{"formula": "Li2TeF6", "sg": "P-31m, No. 162", "xc": "DFT (PBEsol)", "mean atomic volume [A^3/atom]": 11.6}
{"formula": "As3O4I", "sg": "P4/mmm, No. 123", "xc": "r2SCAN meta-GGA", "mean atomic volume [A^3/atom]": 14.9}
{"formula": "LaAgMgGa4", "sg": "P4/mmm, No. 123", "xc": "HSE12s", "mean atomic volume [A^3/atom]": 21.6}
{"formula": "In2GaAlP3Bi", "sg": "Cm, No. 8", "xc": "MACE-MPA-0 (machine-learned potential)", "mean atomic volume [A^3/atom]": 26.5}
{"formula": "SnPbSi6", "sg": "P-42m, No. 111", "xc": "DFT-LDA", "mean atomic volume [A^3/atom]": 23.1}
{"formula": "InGa3As3N", "sg": "Pm, No. 6", "xc": "PET-OMAD-S (machine-learned potential)", "mean atomic volume [A^3/atom]": 20.6}
{"formula": "Rb2TlTaSe4", "sg": "I-42m, No. 121", "xc": "rev-vdW-DF2", "mean atomic volume [A^3/atom]": 34.0}
{"formula": "Rh3P2", "sg": "P-4m2, No. 115", "xc": "HSE06 hybrid DFT", "mean atomic volume [A^3/atom]": 13.6}
{"formula": "ZnCdAs2O7", "sg": "Cc", "xc": "r2SCAN+rVV10", "mean atomic volume [A^3/atom]": 12.7}
{"formula": "TiAlH6", "sg": "R-3, No. 148", "xc": "HSE06 hybrid DFT", "mean atomic volume [A^3/atom]": 7.8}
{"formula": "Sn5Ge4Si", "sg": "I-4", "xc": "MACE-MPA-0 (machine-learned potential)", "mean atomic volume [A^3/atom]": 28.2}
{"formula": "ordered HgSi0.25Ge0.75", "sg": "R3m, No. 160", "xc": "r2SCAN+SOC", "mean atomic volume [A^3/atom]": 26.1}
{"formula": "BeCdSSe", "sg": "Pmc21, No. 26", "xc": "PET-OMAD-S (machine-learned potential)", "mean atomic volume [A^3/atom]": 20.4}
{"formula": "CaCuAgIn", "sg": "F-43m, No. 216", "xc": "r2SCAN meta-GGA", "mean atomic volume [A^3/atom]": 20.0}
{"formula": "CaLaIn4", "sg": "Imm2, No. 44", "case": "-3% uniaxial strain along [100]", "xc": "HSE06 hybrid DFT", "mean atomic volume [A^3/atom]": 27.7}
{"formula": "CdHg3ZnSe5", "sg": "Imm2, No. 44", "xc": "Stillinger-Weber (force field)", "mean atomic volume [A^3/atom]": 26.9}